Q: What does RPBE give for O interface diffusion at the Ir(111) ∥ TaN(0001) CSL interface (WC-type TaN, Ta termination) (16:13 coincidence cell, rotation angle 13.9°, TaN strained by 2.7% and 2.7%) (remark: the same calculation in r2SCAN missed its lab check; an idealized interface)?
A: The activation energy for migration of interstitial O along [-101] is 2.60 eV and the activation energy for migration of interstitial O along [1-21] is 2.60 eV.

Task: estimate the RPBE result for O diffusion along the Σ11 (113)[1-10] symmetric tilt grain boundary in fcc Al (remark: the same calculation in r2SCAN missed its lab check).
Answer: activation energy for migration of interstitial O along [1-10] 0.64 eV and activation energy for migration of interstitial O along [33-2] 0.86 eV